Calculated properties

zincblende gallium monophosphide, diffusion of interstitial Ca, path: the lowest for long-range travel, charge +2
functional: r2SCAN meta-GGA
remark: not checked against measurements
lowest eigenvalue of the saddle-point elastic dipole tensor relative to the orientation-averaged ground state (positive for lattice expansion): -7.6 eV
ΔP2 (ΔP1 ≤ ΔP2 ≤ ΔP3), principal values of the saddle-point elastic dipole minus the orientation-averaged ground-state dipole, positive = expansive: 8.9 eV
max. principal value of the migration dipole tensor, transition state minus orientational average of the ground state (> 0 for expansion): 8.9 eV

wurtzite BeO [P63mc], Ru migration by the interstitial mechanism, path: the lowest for long-range travel within one plane, charge +1
functional: r2SCAN meta-GGA
remark: a rival form or path lies close; the supercell may bias an open shell's anisotropy; not checked against measurements
lowest eigenvalue of the saddle-point elastic dipole tensor relative to the orientation-averaged ground state (positive for lattice expansion): -13.2 eV
ΔP2 (ΔP1 ≤ ΔP2 ≤ ΔP3), principal values of the saddle-point elastic dipole minus the orientation-averaged ground-state dipole, positive = expansive: 0.2 eV
max. principal value of the migration dipole tensor, transition state minus orientational average of the ground state (> 0 for expansion): 9.7 eV

rutile SnO2 [P42/mnm], Zr migration by the vacancy mechanism, path: the lowest for long-range travel, on Sn's site, paired with a vacancy of Sn, charge -4
functional: DFT (PBEsol)
remark: not checked against measurements
lowest eigenvalue of the saddle-point elastic dipole tensor relative to the orientation-averaged ground state (positive for lattice expansion): -13.6 eV
ΔP2 (ΔP1 ≤ ΔP2 ≤ ΔP3), principal values of the saddle-point elastic dipole minus the orientation-averaged ground-state dipole, positive = expansive: -8.0 eV
max. principal value of the migration dipole tensor, transition state minus orientational average of the ground state (> 0 for expansion): 10.0 eV

cubic Sc2O3 [Ia-3], Mg migration by the vacancy mechanism, path: the lowest for long-range travel, on Sc's site, paired with a vacancy of Sc, charge -4
functional: r2SCAN meta-GGA
remark: the pair may not be bound; a rival form or path lies close; not checked against measurements
lowest eigenvalue of the saddle-point elastic dipole tensor relative to the orientation-averaged ground state (positive for lattice expansion): -4.5 eV
ΔP2 (ΔP1 ≤ ΔP2 ≤ ΔP3), principal values of the saddle-point elastic dipole minus the orientation-averaged ground-state dipole, positive = expansive: 3.9 eV
max. principal value of the migration dipole tensor, transition state minus orientational average of the ground state (> 0 for expansion): 11.6 eV